Computed values

Compound  Space group  lab value  Method  Result
NiAs-type MgS  P63/mmc  MgS (Fm-3m): cohesive energy 4 eV per atom (from formation heats); MgS (cubic, Fm-3m): density 2.68 g/cm³ (298 K)  r2SCAN  mass density 2.55 g/cc; energy relative to competing phases 269 meV atom⁻¹; E_coh per atom 3.74 eV per atom
Ta3O7F  Cmmm, #65  -  r2SCAN  mass density 8.44 g/cc; energy relative to competing phases -11 meV atom⁻¹; E_coh per atom 7.22 eV per atom
Al4Sr  I4/mmm, #139  density 2.948 g/cm³ (X-ray density)  r2SCAN  mass density 2.92 g/cc; energy relative to competing phases -68 meV atom⁻¹; E_coh per atom 3.49 eV per atom; total DOS at the Fermi energy 0.25 per eV per atom
AgNb2Se4  P3m1  -  vdW-DF-cx  mass density 6.95 g/cc; energy relative to competing phases 44 meV atom⁻¹; total DOS at the Fermi energy 0.52 per eV per atom
FeY4I4  Ibam, #72  -  r2SCAN+rVV10  mass density 4.85 g/cc; E_coh per atom 4.08 eV per atom
Sn2GdLi  Cmcm, #63  -  r2SCAN  mass density 7.07 g/cc; energy relative to competing phases 73 meV atom⁻¹; E_coh per atom 3.56 eV per atom; total DOS at the Fermi energy 0.30 per eV per atom
Li4OI2  P4/mmm  -  PBE  mass density 3.80 g/cc; energy relative to competing phases 62 meV atom⁻¹; E_coh per atom 3.18 eV per atom
Sr2CuTaO6  I4/m  -  r2SCAN  mass density 7.03 g/cc; energy relative to competing phases 26 meV atom⁻¹; E_coh per atom 5.89 eV per atom
CrMn2Cl6  C2/m, #12  -  r2SCAN+U+rVV10  mass density 3.21 g/cc
Te2S7  C2  -  r2SCAN+rVV10  mass density 3.33 g/cc; E_coh per atom 2.91 eV per atom
BiTlK2Cl6  Fm-3m, #225  -  r2SCAN+rVV10  mass density 3.26 g/cc; energy relative to competing phases 151 meV atom⁻¹; E_coh per atom 3.00 eV per atom
Pd2CsF5  Imma, #74  -  r2SCAN  mass density 5.32 g/cc; energy relative to competing phases -11 meV atom⁻¹; E_coh per atom 3.54 eV per atom
Fe6ZnInH2  Fm-3m  -  r2SCAN  mass density 8.04 g/cc; energy relative to competing phases 61 meV atom⁻¹; E_coh per atom 3.60 eV per atom; total DOS at the Fermi energy 0.39 per eV per atom
U4C3As2  C2/m, #12  -  r2SCAN  mass density 11.24 g/cc; energy relative to competing phases 58 meV atom⁻¹; E_coh per atom 6.23 eV per atom; total DOS at the Fermi energy 0.28 per eV per atom
MgRb3H5  I4/mcm, #140  -  PBE  mass density 2.41 g/cc; energy relative to competing phases 13 meV atom⁻¹; E_coh per atom 1.89 eV per atom
hafnium diselenide  P-3m1, #164  density 7.46 g/cm³  PBE  mass density 6.43 g/cc; energy relative to competing phases -193 meV atom⁻¹; E_coh per atom 5.23 eV per atom